DFT results

crystal; symmetry; functional; remark; result
Rb2MgHgF6; Fm-3m; DFT (r2SCAN); doubtful; harmonic average of the effective mass of holes over crystal directions 4.168 m_0
SiSbSe3; R-3, rhombohedral; r2SCAN+D3(BJ); -; "harmonic average of the effective mass of holes over crystal directions 0.580 m_0; polycrystalline shear modulus in the Voigt-Reuss-Hill approximation 14.78 GPa; VRH-averaged elastic modulus E 37.83 GPa; elastic stiffness c11 81.10 GPa; elastic stiffness c12 31.24 GPa"
Cs2AgF3; Immm; r2SCAN+SOC; doubtful; harmonic average of the effective mass of holes over crystal directions 5.040 m_0
BiAs3S6; P21/m; rVV10; -; harmonic average of the effective mass of holes over crystal directions 0.890 m_0
Sr2Ca4Te5Se; C2/m, monoclinic; MS0; -; "harmonic average of the effective mass of holes over crystal directions 0.401 m_0; mixing enthalpy with respect to Immm SrCa2Te3 and Immm SrCa2Se3 10.77 meV atom⁻¹"
Na2BaO2; P-3m1, trigonal; DFT (r2SCAN); doubtful; harmonic average of the effective mass of holes over crystal directions 1.821 m_0
AgCuCdGeSe2S2; C2, monoclinic; hybrid DFT (HSE06); -; "harmonic average of the effective mass of holes over crystal directions 0.341 m_0; mixing enthalpy with respect to I-4 AgCuCdGeSe4 and I-4 AgCuCdGeS4 6.002 meV atom⁻¹"
ordered K0.4Li0.6I; C2/m, monoclinic; r2SCAN+D3(BJ); -; harmonic average of the effective mass of holes over crystal directions 0.930 m_0